Calculated properties

intermediate in the gas-phase exchange of ligands between NiCl2 and BH3 to give NiHCl and BH2Cl, triplet spin state, new bonds formed and old bonds not yet broken | ωB97X-D3(BJ) | entropy at 298 K and 1 bar relative to the separated reactants: -130.1 J/(mol K) | Ni-B distance (additional bond between the two reactants): 2.00 Å | Ni-B Mayer bond order (additional bond between the two reactants): 0.46 | Ni-H distance (additional bond between the two reactants): 1.78 Å | Ni-H Mayer bond order (additional bond between the two reactants): 0.31 | total Hirshfeld charge on the first reactant's atoms: 0.07 e
product complex (PC) for the ligand exchange SiF4(g) + Zn(C2H5)2(g) → SiF3CH2CH3(g) + Zn(C2H5)F(g), S = 0 | ωB97X-D3(BJ) | entropy at 298 K and 1 bar relative to the separated reactants: -139.7 J/(mol K) | total Hirshfeld charge on the first reactant's atoms: -0.35 e
reaction intermediate along the gas-phase insertion pathway from CrO2Cl2 and SiH2 to CrO2(SiH2Cl)Cl, spin multiplicity 1, containing both the breaking and the forming bonds | ωB97X-D3(BJ) | entropy at 298 K and 1 bar relative to the separated reactants: -158.7 J/(mol K) | Cr-H distance (additional bond between the two reactants): 2.07 Å | Cr-H Mayer bond order (additional bond between the two reactants): 0.21 | total Hirshfeld charge on the first reactant's atoms: -0.05 e
the reactant complex of the gas-phase protolysis NbF5 + (CH3)3CNH2 → Nb((CH3)3CNH)F4 + HF, singlet | ωB97X-D3(BJ) | entropy at 298 K and 1 bar relative to the separated reactants: -173.6 J/(mol K) | total Hirshfeld charge on the first reactant's atoms: -0.26 e
product adduct of MoH(O)F3 and SiF(OSiH3)3 resulting from the gas-phase reaction between MoOF4 and SiH(OSiH3)3, singlet; second reactant: a molecular model of a hydride; surface modeled: silica | ωB97X-D3(BJ) | entropy at 298 K and 1 bar relative to the separated reactants: -155.1 J/(mol K) | total Hirshfeld charge on the first reactant's atoms: -0.09 e
gas-phase adduct of HfF4 with SiH3N(CH3)2 preceding ligand exchange to Hf(N(CH3)2)F3 and SiH3F, S = 0 | ωB97X-D3(BJ) | entropy at 298 K and 1 bar relative to the separated reactants: -168.6 J/(mol K) | total Hirshfeld charge on the first reactant's atoms: -0.25 e
reactant complex of the gas-phase ligand exchange Ru(Me-amd)2(CO)2 + BH3 → RuH(Me-amd)(CO)2 + BH2N(C(CH3)(NCH3))(CH3), singlet; Me-amd: N,N'-dimethylacetamidinate | ωB97X-D3(BJ) | entropy at 298 K and 1 bar relative to the separated reactants: -182.6 J/(mol K) | total Hirshfeld charge on the first reactant's atoms: 0.43 e
the product complex of the gas-phase reaction Si(CH3)3(NHSi(CH3)3) + HOSiH2OSiH2OH → Si(CH3)3(OSiH2OSiH2OH) + Si(CH3)3(NH2), singlet; second reactant: a molecular model of a pair of neighbouring silanols; surface modeled: silica | ωB97X-D3(BJ) | entropy at 298 K and 1 bar relative to the separated reactants: -190.3 J/(mol K) | total Hirshfeld charge on the first reactant's atoms: 0.22 e
the reactant complex of the gas-phase reaction Si(CH3)3(NHSi(CH3)3) + Si(OH)2(OSiH3)2 → Si(CH3)3(OSi(OH)(OSiH3)2) + Si(CH3)3(NH2), singlet; second reactant: a molecular model of a geminal silanol; surface modeled: silica | ωB97X-D3(BJ) | entropy at 298 K and 1 bar relative to the separated reactants: -196.8 J/(mol K) | total Hirshfeld charge on the first reactant's atoms: 0.09 e
reactant complex of the gas-phase oxygen transfer Ir(acac) + N2O → IrO(acac) + N2, singlet; acac: acetylacetonate | ωB97X-D3(BJ) | entropy at 298 K and 1 bar relative to the separated reactants: -150.1 J/(mol K) | Ir-N distance (shorter additional bond between the two reactants): 1.94 Å | Ir-N Mayer bond order (shorter additional bond between the two reactants): 0.75 | Ir-N distance (longer additional bond between the two reactants): 3.05 Å | Ir-N Mayer bond order (longer additional bond between the two reactants): 0.15 | total Hirshfeld charge on the first reactant's atoms: -0.03 e
reactant complex of the gas-phase abstraction Ru(C2H5)Cp(CO)2 + H → Ru(CH3CH)Cp(CO)2 + H2, doublet state | ωB97X-D3(BJ) | entropy at 298 K and 1 bar relative to the separated reactants: -66.3 J/(mol K) | total Hirshfeld charge on the first reactant's atoms: -0.02 e | net spin population on the first reactant's atoms: 0.03
product complex of the gas-phase reaction Al(CH3CH(CH3)O)(CH3)2 + Si(NH2)4 → Al(CH3CH(CH3)O)(CH3)(NH2) + Si(CH3)(NH2)3, singlet; second reactant: a molecular model of an amino group; surface modeled: silicon nitride | ωB97X-D3(BJ) | entropy at 298 K and 1 bar relative to the separated reactants: -180.0 J/(mol K) | Al-N distance (additional bond between the two reactants): 2.02 Å | Al-N Mayer bond order (additional bond between the two reactants): 0.57 | total Hirshfeld charge on the first reactant's atoms: -0.08 e